r²SCAN+rVV10 gives the (010) surface of Ca2AlGeAs (P21/m) (8.5 Å film) a surface formation energy of 1.01 J/m2.
When undoped KTaO3 (Pm-3m) is measured, the band gap is 3.42 eV. HSE06 predicts that S substituting for O in KTaO3 (Pm-3m) (1 in 24) has a computed width of the largest electronic gap close to E_F of 3.014 eV and a computed electronic gap between occupied and empty levels of 3.014 eV.
HSE03 predicts that a (110)-oriented surface of CaZrIr2 (#123) (9.1 Å film) has a WF of 3.78 eV.
PBEsol predicts that the (001) surface of ScVO3 (Pnma) (5.0 Å film) has a surface formation energy of 1.57 J/m2.
r²SCAN+rVV10 predicts that ordered GeSe0.75Te0.25 (#11) (remark: doubtful: two programs disagree under rev-vdW-DF2) has a lattice constant a of 9.128 angstrom and a length of lattice vector b of 3.891 angstrom.
optB88-vdW gives a Cl(C) center (site 5 of 7) in Ti3TaNb3C7 (#160) (3.57% Cl) (remark: doubtful: the average over energy may be far from the value at the Fermi level itself, and can even change the other way) a density of states N(E) averaged over approximately E_F ± 0.4 eV of 0.297 states/eV per atom.
HISS predicts that a (110)-oriented surface of PtIn5 (#140) (10.5 Å film) (remark: doubtful: it includes the strain energy of another functional's geometry) has a surface formation energy of 0.64 J/m2.
r2SCAN predicts that a (110)-oriented surface of MoPt2Ge3 (#26) (10.1 Å film) has a surface formation energy of 1.60 J/m2.
r²SCAN+rVV10 gives Ca3NiAl3Si2 (#189) an E_form of -0.49 eV per atom.
HSE06 predicts that a thin (11-20)-oriented layer of AgCu2 (about 8 Å thick ({211} on the underlying cubic axes)) has a computed E_g of 0.00 eV.
HISS predicts that the (11-20) surface of BaNi3 (R-3m) (8.1 Å film) (remark: doubtful: the cells may be in different spin or electronic states, so their differences needn't come from the stated change) has a WF of 2.75 eV.
r2SCAN gives the (10-11) surface of Ca4S3 (R-3m) (10.2 Å film) an average distance from each atom to its closest neighbor of 2.699 angstrom, a film thickness t from the outermost nuclear positions of 9.764 angstrom and a shortest interatomic contact of 2.565 angstrom.
PBEsol predicts that an Y(i)^0 center in CaYPd6 (#187) (24-atom cell) has a density of states N(E) averaged over approximately E_F ± 0.4 eV of 0.381 states/eV per atom.
vdW-DF3-opt2 gives a V(Zn)^0 center (site 2 of 2) in Ag12Zn3Al (#123) (32-atom cell) a density of states N(E) averaged over approximately E_F ± 0.4 eV of 0.296 states/eV per atom.
optPBE-vdW gives the (010) surface of Ti4Mo3 (Cm) (4.7 Å film) a density of states N(E) averaged over approximately E_F ± 0.2 eV of 1.231 states/eV per atom.
r2SCAN predicts that O substituting for C in Ti2AlC MAX phase (P63/mmc) (1 in 8) has a lattice constant a of 3.047 angstrom, a cell length c of 13.65 angstrom, an average distance from the impurity site to the 6 nearest atoms of 2.110 angstrom and a per-atom volume change ΔV/V_0 of -1.005 %.